First-principles data

| crystal | space group | case | theory | result |
|---|---|---|---|---|
| rhombohedral Li₂SbNbO₆ | R-3 | - | PET-OMat-S (machine-learned potential) | volume 11 Å3/atom |
| monoclinic ordered In₀.₇₅Al₀.₂₅Sb | Pm | -1% [100] uniaxial strain | DFT-PBE | longest Al–X distance (X = first-shell neighbor) 2.758 Å; mean transverse strain ε_trans 0.298 % |